According to mBEEF, Si substituting for Ge in Nb4GeC2Sb (space group P-6m2) (1 in 4) (remark: doubtful: it includes the strain energy of another functional's geometry) has an energy of substitution of 0.2 eV. According to DFT (PBEsol), zinc incorporated on the silicon sublattice in Hf₅Si₃ (space group P6₃/mcm) (1 in 12) has an energy of substitution of 1.7 eV. According to DFT-LDA, Br substituting for Se (site 2 of 2) in NbSe2 (space group P63/mmc) (1 in 32) (remark: doubtful: it includes the strain energy of another functional's geometry) has an energy of substitution of -1.0 eV. According to DFT (PBEsol), Ta substituting for Co in D019 MoCo3 (space group P63/mmc) (1 in 18) has an energy of substitution of 1.2 eV. At the DFT (PBEsol) level, sulfur incorporated on the tellurium sublattice in CrPd₅Te (space group P4/mmm) (1 in 4) (remark: not the ground state) shows an energy of substitution of 0.6 eV. According to HSE06 hybrid DFT, Cl substituting for Te in W2Se3Te (space group Pmm2) (1 in 4) (remark: doubtful: it includes the strain energy of another functional's geometry) has an energy of substitution of 0.5 eV. At the r2SCAN meta-GGA level, copper incorporated on the gold sublattice in Sc₃PtAu₂In₃ (space group P31m) (1 in 6) shows an energy of substitution of 1.2 eV. At the vdW-DF3-opt1 level, barium incorporated on the rubidium sublattice in Rb₂NaHgF₆ (space group I4/m) (1 in 6) (remark: doubtful: it includes the strain energy of another functional's geometry) shows an energy of substitution of -5.3 eV. At the HSE06 hybrid DFT level, bismuth incorporated on the barium sublattice (10-fold site) in tribarium silicate (space group I4/mcm) (1 in 12) (remark: doubtful: it includes the strain energy of another functional's geometry) shows an energy of substitution of 5.3 eV. At the r2SCAN+D3(BJ)-ATM level, Cl substituting for S (next to 4 Cd) in CdHgS2 (space group P3m1) (1 in 16) shows an energy of substitution of 0.3 eV. At the HSE06 hybrid DFT level, bismuth incorporated on the titanium sublattice (next to 2 C and 4 N) in TiHfCN (space group Pmm2) (1 in 8) shows an energy of substitution of 7.5 eV. According to r2SCAN+SOC, indium incorporated on the gold sublattice (site 6 of 7) in Au₁₃Cu₂ (space group P1̄) (1 in 26) (remark: doubtful: it includes the strain energy of another functional's geometry) has an energy of substitution of -0.5 eV. At the SevenNet-l3i5 (machine-learned potential) level, germanium incorporated on the silicon sublattice (6-fold site) in Ti₂MoC₂Si (space group P3m1) (1 in 8) shows an energy of substitution of 0.1 eV. At the HSE06 hybrid DFT level, palladium incorporated on the vanadium sublattice in spinel Mg₂VO₄ (1 in 4) (remark: doubtful: it includes the strain energy of another functional's geometry) shows an energy of substitution of 8.4 eV. At the SevenNet-0 (machine-learned potential) level, tantalum incorporated on the hafnium sublattice (next to 6 N) in Hf₂VCN₂ (space group P3m1) (1 in 8) shows an energy of substitution of 1.3 eV. At the r2SCAN+SOC level, cadmium incorporated on the zinc sublattice (next to 1 Ni and 2 Zn) in La₂NiZn₃ (space group Pmm2) (1 in 12) shows an energy of substitution of 0.1 eV.